crystal	symmetry	functional	remark	energy of formation [eV per atom]
Ge2Sc2Te5	Cm	rSCAN	doubtful: it includes the strain energy of another functional's geometry	-0.76
MgCo3O4	Cm	PBE	-	-1.15